DFT results

## NaCd2InSe4 in I-42m
DFT-PBEsol results
remark: without LO-TO splitting
maximum zone-center phonon frequency (no LO-TO splitting): 208 1/cm

## Ru2RhNi2Ga5 in #166, ε = +1% along [0001], all other strain components zero
DFT-r2SCAN results
optical reflectance for 589 nm light: 48.04 %
optical constant n at 589 nm: 2.727
Im(ñ) at 589 nm: 2.665
optical constant n at 193 nm: 2.508
Im(ñ) at 193 nm: 2.214

## In2GaAl2P5 in I-4m2
DFT-r2SCAN results
calculated electronic band gap: 1.84 eV

## HfZr2TiS8 in #21
MS2 results
remark: doubtful: it includes the strain energy of another functional's geometry
ΔEf: -1.49 eV atom⁻¹